When a (100)-oriented KNaO$_5$SmTa surface (P4/nmm, No. 129) (11.3 Å film) is calculated with PBEsol, the magnetic moment is 0.56 μB/atom.
When a (11$\bar{2}$0)-oriented AsC$_2$Hf$_4$In surface (P$\bar{6}$m2, No. 187) (6.7 Å film) is calculated with LDA, the density of states within about 0.2 eV of the Fermi level is 0.567 states/eV per atom.
When AlO$_8$W$_3$ (P$\bar{1}$, No. 2) is calculated with mBEEF, the density of states within about 0.4 eV of the Fermi level is 0.329 states/eV per atom.
When a (0001)-oriented Ta$_2$W$_5$ surface (R$\bar{3}$m, No. 166) (12.9 Å film) is calculated with r²SCAN, the density of states within about 0.2 eV of the Fermi level is 0.607 states/eV per atom.
We ran optB88-vdW on IrRh$_9$Ti$_2$ (P4/mmm, No. 123) and found that its density of states within about 0.4 eV of the Fermi level is 0.920 states/eV per atom.
When a (11$\bar{2}$0)-oriented F$_6$FrRh surface (R$\bar{3}$, No. 148) (12.0 Å film) is calculated with HSE06 (remark: doubtful: the cell isn't fully relaxed), the largest spin moment on one atom is 1.187 μB.
We ran r²SCAN on Al$_3$CoRh$_2$ (P4/mmm, No. 123) (remark: without LO-TO splitting) and found that its highest zone-center phonon is 424 cm-1.
When the Ta$_{Mo}$ defect in ordered W$_{0.75}$Mo$_{0.25}$SeTe (P$\bar{6}$m2, No. 187) (1 in 4) is calculated with r2SCAN+rVV10, the lattice constant a is 3.432 Å, the lattice constant c is 27.21 Å, the mean distance from the doped site to its 6 nearest neighbours is 2.577 Å and the change in volume per atom is 0.222 %.
We ran LDA on the neutral V$_{Ga}$ defect (site 1 of 3) in Ga$_4$IrNi$_3$Y$_2$ (P$\bar{4}$m2, No. 115) (30-atom cell) and found that its density of states within about 0.4 eV of the Fermi level is 0.595 states/eV per atom.
We ran BEEF-vdW on a (110)-oriented Ba$_2$Mg$_3$Pt$_2$ surface (C2/m, No. 12) (8.0 Å film) (remark: doubtful: it includes the strain energy of another functional's geometry) and found that its surface energy is 0.74 J/m2.
We ran r2SCAN-L on the neutral Ge$_{i}$ defect in hexagonal Ge$_3$Nb$_5$ (32-atom cell) and found that its density of states within about 0.4 eV of the Fermi level is 0.603 states/eV per atom.
When the neutral Cu$_{i}$ defect in CuNiSi$_2$Y (I$\bar{4}$m2, No. 119) (25-atom cell) is calculated with r²SCAN, the largest shift of a host atom is 0.389 Å.
When the S$_{Se}$ defect (next to 1 Hg and 3 Zn) in ordered Hg$_{0.25}$Zn$_{0.75}$Se$_{0.75}$Te$_{0.25}$ (Pm, No. 6) (8.33% S) is calculated with HSE06, the lattice constant a is 7.238 Å, the lattice constant b is 4.180 Å, the lattice constant c is 7.266 Å, the mean distance from the doped site to its 4 nearest neighbours is 2.462 Å and the change in volume per atom is -0.830 %.
When the Se$_{Cl}$ defect in Cl$_3$InMg (Pm$\bar{3}$m, No. 221) (1 in 24) is calculated with HSE06 (remark: doubtful: it includes the strain energy of another functional's geometry), the substitution energy is 2.98 eV.
We ran PET-OMat-S (machine-learned potential) on CoPt$_3$Si$_8$Ti$_2$W$_2$ (C2/m, No. 12) (remark: doubtful: the cell and its end members may not have kept one structure) and found that its energy of mixing from TiWPt2Si4 and TiWCo2Si4 in the P2/m structure is -3.917 meV/atom.
When a (001) film of CoNi2 (about 10 Å thick) is calculated with AM05, the density of states within about 0.2 eV of the Fermi level is 1.496 states/eV per atom and the largest spin moment on one atom is 1.910 μB.
We ran HSEsol on the (101) surface of CaNi4Sn2 (I4/mcm) (5.4 Å film) and found that its density of states within about 0.2 eV of the Fermi level is 0.367 states/eV per atom.
We ran optB88-vdW on a (100)-oriented In$_4$SnTe$_5$ surface (I4/mmm, No. 139) (6.6 Å film) and found that its work function is 4.65 eV.
We ran HISS on the (001) surface of Ba2NiO4 (I4/mmm) (12.9 Å film) and found that its work function is 4.40 eV.
When the neutral C$_{i}$ defect in La$_3$ScSn$_{12}$ (P4/mmm, No. 123) (32-atom cell) is calculated with r²SCAN, the density of states within about 0.4 eV of the Fermi level is 0.513 states/eV per atom.
When ZrS$_2$ (zirconium disulphide) (R$\bar{3}$m, No. 166) is calculated with optB86b-vdW, the electron effective mass is 0.52 m_e.
When the (001) surface of PbO$_2$ (plumbic oxide) (Pnma, No. 62) (11.3 Å film) is calculated with HSE06, the ionization potential is 8.81 eV.
We ran HSE06 on a (010)-oriented AlAs$_3$BGa surface (Imm2, No. 44) (11.3 Å film) and found that its electron affinity is 4.37 eV.
When Bi$_2$Ca$_2$Cd (Cmc2$_1$, No. 36) is calculated with PBEsol, the shear modulus (Hill average) is 19.93 GPa, the Young's modulus (Hill average) is 50.17 GPa, the Poisson's ratio (Hill average) is 0.258, the longitudinal speed of sound in a polycrystal is 3.010 km/s, the transverse speed of sound in a polycrystal is 1.718 km/s and the elastic Debye temperature is 182.9 K.
When Al$_4$Ca$_2$PdPt$_3$ (P$\bar{4}$m2, No. 115) is calculated with PBEsol, the density of states within about 0.4 eV of the Fermi level is 0.506 states/eV per atom.
When the neutral Cd$_{Te}$ defect in ordered CdS$_{0.25}$Se$_{0.25}$Te$_{0.5}$ (Amm2, No. 38) (32-atom cell) is calculated with r²SCAN, the mean outward shift of the defect site's first shell of neighbours is -0.030 Å and the largest shift of a host atom is 0.819 Å.
When a (110)-oriented Au$_2$MgY surface (P4/mmm, No. 123) (7.2 Å film) is calculated with r²SCAN, the mean distance to the nearest neighbour is 2.868 Å, the distance between the film's outermost nuclei is 5.157 Å and the shortest distance between two atoms is 2.774 Å.
When Al$_2$GaP$_3$ (P6$_3$mc, No. 186) is calculated with r²SCAN, the lattice constant a is 3.856 Å and the lattice constant c is 19.04 Å.
When the (010) surface of Pb3S2Se (C2/c) (19.0 Å film) is calculated with LDA, the ionization potential is 4.43 eV.
When B$_2$NbV (Pm, No. 6) is calculated with PBEsol, the volume is 10.1 Å³/atom.
When As substituting for S (site 3 of 3) in ZrSn2S3Se3 (P3m1) (1 in 12) is calculated with rVV10, the substitution energy is 1.61 eV.
When the (100) surface of MgAg2TiS4 (I-4) (5.6 Å film) is calculated with r2SCAN+D3(BJ)-ATM (remark: doubtful: it includes the strain energy of another functional's geometry), the surface energy is 0.53 J/m2.